{"compound": "rutile TiO2 with 2 La for Ti and 2 interstitial Li in 8 formula units", "system": "lowest arrangement found, stress-free, space group P1, the ideal rutile cell's axes a ≤ b", "method": "PBEsol on r2SCAN+rVV10 geometries", "remark": "not checked against measurements; the rutile cell is partly reconstructed", "mean Born dynamical charge of titanium in the a direction [e]": 4.66, "mean titanium dynamical effective charge along the b axis [e]": 4.46, "mean Born effective charge Z*_cc of Ti [e]": 4.85, "mean Born dynamical charge of lanthanum in the a direction [e]": 4.50, "mean lanthanum dynamical effective charge along the b axis [e]": 4.47, "mean Born effective charge Z*_cc of La [e]": 4.69}